Calculated properties

At the hybrid DFT (HSE06) level, Rb2Sr(O2)2 (I-42d, No. 122) shows a computed band gap of 4.07 eV.